compound, case, functional, remark, "net Bader charge of the core-ionized carbon atom, core-hole charge included [e]", "screening electrons gained by the adsorbate with the core hole (Bader count, which overstates charge transfer)"
amorphous Al2O3 with a surface OH density of 7.2 nm⁻², "C atom (bonded to 3 C) of intact adsorbed benzaldehyde, at a coverage of 0.90/nm²", r2SCAN on r2SCAN+rVV10 geometries, "one small patch, and a learned potential made the glass; the surface is metastable, as it has a lower form; less sure, as electrons probably drifted into a level that the hole pulls down", -1.24, 0.14